First-principles data

Compound & System & Method & Remark & Result \\
\hline
α-SiO2 (quartz) (10-10) with 7.6 vicinal Si–OH per nm² & etch step (*O)3Si(OH) + H2O(g) → (*O)2Si(OH)2 + *OH (H2O breaking the Si-O back bond, with a neighbouring group of the surface as the proton's relay), 1.31 nm² surface cell & r²SCAN+rVV10 & this method missed its lab check on barriers & activation barrier (from the adsorbed state) 2.46 eV; transition-state energy (relative to the separated reactants) 1.80 eV; reverse barrier 0.50 eV \\
OH/NH-terminated β-Si3N4(0001) (6.0 OH/nm², 6.0 NH/nm²) & etch step (*N)2(*NH)SiF + HF(g) + NH3(g) → (*N)(*NH)SiF2 + *NH + NH3(g) (HF breaking the Si-N back bond (to *N), with NH3 as the proton's relay), 1.50 nm² surface cell & rev-vdW-DF2//r²SCAN+rVV10 & r2SCAN+rVV10 missed its lab check on barriers; a proton is already shared or passed in the adsorbed state; the surface is metastable, as it has a lower form & activation barrier (from the adsorbed state) 1.12 eV \\